Computed values

HSE06 run on CaAl2Si2-type BaMg2As2 in P-3m1, #164 finished: calculated smallest direct gap = 2.066 eV
LDA run on α-WO3 in P4/nmm, #129, biaxially strained by +1.6% in the (001) plane, cell otherwise fixed finished: lowest optical phonon at the zone centre (negative if imaginary) = -224.6 cm⁻¹
SevenNet-l3i5 (machine-learned potential) run on GeBiSbTe4, nanosheet, +1% in-plane biaxial strain finished: energy relative to the unstrained cell = 1.148 meV/atom, mean in-plane stress, positive in tension = 0.783 N/m
PET-OMat-S (machine-learned potential) run on trigonal PbAs2O6 in P-31m, #162 finished: elastic constant C44 = 41.27 GPa, Poisson's ratio (Hill average) = 0.290, longitudinal speed of sound in a polycrystal = 5.471 km/s, transverse speed of sound in a polycrystal = 2.977 km/s, elastic Debye temperature = 417.8 K
GGA-PBE run on Mg2Zn2TeSe3 in Fmm2, +1.5% biaxial strain in the (001) plane finished: electron effective mass = 0.13 m_e
r²SCAN+D3(BJ) run on rhombohedral BiSbSe2Te in R3m, #160 (remark: doubtful: it includes the strain energy of another functional's geometry) finished: formation energy = -0.26 eV/atom
RPBE run on rhombohedral Y2Ru3Ni in R-3m, #166 finished: density of states within about 0.2 eV of the Fermi level = 0.714 states/eV per atom
GGA-PBE run on LaCu2 in P6/mmm finished: density of states within about 0.2 eV of the Fermi level = 0.638 states/eV per atom, mean Fermi velocity = 5.252 10⁵ m/s
r²SCAN+SOC run on Zr4C3Si in P63/mmc (remark: doubtful) finished: density of states within about 0.4 eV of the Fermi level = 0.203 states/eV per atom
GGA-PBE run on HfVTiN3 in P3m1 (remark: doubtful: it includes the strain energy of another functional's geometry) finished: formation energy = -1.38 eV/atom
GFN1-xTB (tight binding) run on cubic RuW7 in Im-3m, #229, +0.8% strain applied along the [111] axis finished: energy relative to the unstrained cell = 1.262 meV/atom, uniaxial stress, positive in tension = 2.888 GPa
GGA-PBEsol run on triclinic SnGeS3Se in P1, #1, biaxially strained by +3% in the (001) plane, cell otherwise fixed finished: electron effective mass = 0.33 m_e
GLLB-SC run on rhombohedral ZrGe5N8 in R-3m, #166 finished: calculated smallest direct gap = 1.840 eV
GFN1-xTB (tight binding) run on rhombohedral GaAl6P7 in R3m, #160 finished: shear modulus (Hill average) = 37.96 GPa, Young's modulus (Hill average) = 96.08 GPa, elastic constant C11 = 126.0 GPa, elastic constant C12 = 43.35 GPa, elastic constant C13 = 35.34 GPa, elastic constant C33 = 134.8 GPa
LDA run on rocksalt NbC finished: lattice constant a = 4.416 Å, density = 8.094 g/cm³, mean distance to the nearest neighbour = 2.208 Å [expt.: a = 4.471 Å (cubic), density 7.82 g/cm³ (cubic, theoretical (fully dense))]
MACE-MPA-0 (machine-learned potential) run on orthorhombic ordered In0.5Al0.5N in Pmn21, #31 finished: volume = 13.0 Å³/atom